Calculated properties

Formula & Symmetry & System & Theory & Remark & Result \\
\hline
gaseous ZrCl3 & - & name: zirconium trichloride & binary-encounter-Bethe (BEB) theory on G0W0 levels//ωB97X-D3(BJ) & not checked against measurements & ionization rate constant K$_{iz}$ for Maxwellian electrons at T$_e$ = 2 eV 4.1e-16 m³/s; ionization rate constant K$_{iz}$ for Maxwellian electrons at T$_e$ = 3 eV 3.3e-15 m³/s; ionization rate constant K$_{iz}$ for Maxwellian electrons at T$_e$ = 5 eV 2.2e-14 m³/s; ionization rate constant K$_{iz}$ for Maxwellian electrons at T$_e$ = 10 eV 1.1e-13 m³/s \\
3C-silicon carbide & No. 216 & interstitial P atom, defect charge +1, concentration 1e20 cm⁻³, carrier-phonon scattering not included & HSE06 (partly with r2SCAN force constants) + T-matrix and Boltzmann transport & the same calculation in r2SCAN missed its lab check on dopants that give free carriers; the defect's scattering is probably a little low; from a small supercell, whose images affect the defect strongly & average phonon-defect relaxation rate 1/τ at 2 THz, force-constant change only 0.70 ns⁻¹; average phonon-defect relaxation rate 1/τ at 3 THz, force-constant change only 4.6 ns⁻¹; average phonon-defect relaxation rate 1/τ at 4 THz, force-constant change only 24 ns⁻¹; average phonon-defect relaxation rate 1/τ at 6 THz, force-constant change only 200 ns⁻¹; average phonon-defect relaxation rate 1/τ at 8 THz, force-constant change only 200 ns⁻¹; average phonon-defect relaxation rate 1/τ at 12 THz, force-constant change only 140 ns⁻¹ \\